First-principles data

r2SCAN meta-GGA run on pyrochlore Ca2Ru2O7 finished: abs(C_Q) for Ru = 15.2 MHz, position of the highest-frequency peak in the ruthenium NQR spectrum = 4.34 MHz
r²SCAN+rVV10 run on LaPdSb (space group F-43m), 121Sb Mössbauer spectrum finished: δ(Sb) relative to InSb = 1.09 mm/s, Sb quadrupole interaction eQV_zz = 0.00 mm/s
r2SCAN meta-GGA run on Sc4HfCo5 (space group P4/mmm) finished: mean Bader effective charge Q_B of Sc = 1.43 e, mean Bader effective charge Q_B of Hf = 1.36 e, mean Bader effective charge Q_B of Co = -1.42 e
r2SCAN meta-GGA run on Zr5In3 (space group Fmmm) finished: average Bader volume of Zr = 19.7 Å³, average Bader volume of In = 26.8 Å³
r²SCAN+rVV10 run on Pd2Bi5 (space group C2/c) finished: orbital-resolved DOS at E_F for Pd 4d (eV⁻¹ per Pd atom) = 0.23, orbital-resolved DOS at E_F for Bi 6s (eV⁻¹ per Bi atom) = 0.043, orbital-resolved DOS at E_F for Bi 6p (eV⁻¹ per Bi atom) = 0.46
r²SCAN+rVV10 run on LiPd2S3 (space group R-3m) finished: ΔE(VB1–VB2) = 0.38 eV
HSE06 hybrid DFT run on Sr2NiH4 (space group Pmmn) finished: calculated band gap E_g = 1.48 eV
r2SCAN meta-GGA run on YAu2In3 (space group Pmc2_1) finished: hyperbolic bandwidth = 0.00 eV, mean interband ε″ (800–2500 nm) = 62
r²SCAN+U run on Na2UCl6 (space group P4_2/mnm) finished: calculated band gap E_g = 1.85 eV
r²SCAN+U run on Mn2O(PO4) (space group P-1) finished: splitting between the top valence band and the next same-spin band = 0.00 eV
HSE06 hybrid DFT run on NaBaNdGe3O9 (space group P212121) (remark: 4f levels left out) finished: calculated E_g (direct) = 5.41 eV
r2SCAN meta-GGA run on MgNi15Sn4 (space group P4/mmm) finished: average Bader volume of Mg = 4.8 Å³, average Bader volume of Ni = 12.3 Å³, average Bader volume of Sn = 14.7 Å³
r²SCAN+rVV10 run on La5ZnSe4 (space group I4/mmm) finished: incompressibility = 68 GPa
r2SCAN meta-GGA run on Y3Pt2 (space group R-3) finished: electronic density of states at the Fermi level N(E_F) = 1.13 per eV per atom
r2SCAN meta-GGA run on HfZr2IrAu2In3 (space group Amm2) finished: gold 5d occupation number per atom = 9.4, occupied Au 5d band centre relative to E_F = -5.38 eV, indium 5s occupation number per atom = 1.1, occupied In 5s band centre relative to E_F = -6.39 eV, indium 5p occupation number per atom = 2.5, occupied In 5p band centre relative to E_F = -3.14 eV
HSE06 hybrid DFT run on MgFe2Mo2O8Cl2 (space group C2/m) finished: size of the largest magnetic moment inside any iron atomic sphere = 3.40 μB
r2SCAN meta-GGA run on RaGa2 (space group P6/mmm) finished: real part of the relative permittivity at 633 nm = 4.7, imaginary dielectric function ε_2(633 nm) = 8.2
r²SCAN with spin–orbit coupling run on SrSeS2 (space group C2/c) finished: valence-band spin-splitting energy = 0.00 meV, valence-band spin-splitting constant = 0.00 eV Å, spin splitting Δ_CB = 0.00 meV, conduction-band spin-splitting constant α = 0.00 eV Å
r²SCAN+rVV10 run on TeS (space group P1) finished: G = 11.5 GPa, E-modulus = 29.1 GPa, negative ratio of transverse to axial strain = 0.27, density ρ = 4.64 g/cm^3, B = 16.4 GPa, universal elastic anisotropy index = 5.9
r²SCAN+rVV10 run on La4Te3S4 (space group C2/m) finished: incompressibility = 49 GPa
r2SCAN meta-GGA run on Y2MgF8 (space group C2/m) finished: average Bader volume of Y = 11.9 Å³, average Bader volume of Mg = 4.4 Å³, average Bader volume of F = 14.2 Å³
r2SCAN meta-GGA run on Co2Ni (space group Cmcm) finished: magnetic moment per atom = 1.43 Bohr magnetons per atom
r2SCAN meta-GGA run on PtAgAu (space group C2/m) finished: lightness in the CIE L*a*b* color space = 81, a* = 0.00, colour coordinate b* = 4, C* = 4
r²SCAN+rVV10 run on Re2SeS3 (space group P-1) finished: formation energy from the elements = -0.62 eV atom⁻¹
r2SCAN meta-GGA run on ZrTi2Ni2Pd2As4 (space group Pm) finished: unscreened plasma frequency = 1.03 eV, √⟨v_F²⟩ = 2.07 ×10⁵ m/s, figure of merit ρ_0λ = 105 ×10⁻¹⁶ Ω m², minimum plasma frequency = 0.88 eV, largest principal value of ω_p = 1.17 eV, product of resistivity and electron mean free path along the most favourable axis = 84.4 ×10⁻¹⁶ Ω m²
r²SCAN shifted to the HSE06 gap run on LiGdPtSn (space group F-43m) finished: refractive index in the long-wavelength limit = 4.26, ε_∞ = 18.2, refractive index at 589 nm = 5.17, energy at which direct absorption first reaches 1 per micrometre = 1.47 eV, calculated optical absorption onset relative to E_g = 0.50 eV, energy at which direct absorption first reaches 10 per micrometre = 1.52 eV
r2SCAN meta-GGA run on LaPd2Sb2 (space group I4/mmm) finished: abs(C_Q) for Pd = 4.90 MHz, position of the highest-frequency peak in the palladium NQR spectrum = 1.47 MHz, main component V_zz of the EFG tensor at Sb = 21.1 ×10²¹ V/m², asymmetry parameter of the electric field gradient at Sb = 0.00, abs(C_Q) for Sb = 277 MHz, position of the highest-frequency peak in the antimony NQR spectrum = 83.1 MHz
r²SCAN+rVV10 run on K4CeBi3S8 (space group R-3m) finished: splitting between the top valence band and the next same-spin band = 1.77 eV, depth of the opposite-spin valence-band top below the VBM = 1.77 eV
r2SCAN meta-GGA run on TiNi9Si2 (space group P4/mmm) finished: shortest Ni–Ni bond length = 2.44 angstrom, shortest Ni–Si distance = 2.44 angstrom, shortest Ti–Ni distance = 2.48 angstrom
r2SCAN meta-GGA run on PdGa2 (space group Fm-3m) finished: electronic density of states at the Fermi level N(E_F) = 0.35 per eV per atom
HSE06 hybrid DFT run on Al2(HPO3)3 (space group P63/m) finished: calculated E_g (direct) = 8.36 eV, calculated electronic band gap E_g with SOC included = 8.33 eV
r2SCAN meta-GGA run on Ca2NiIrSb2 (space group Ibam) finished: calculated electronic band gap E_g with SOC included = 0.00 eV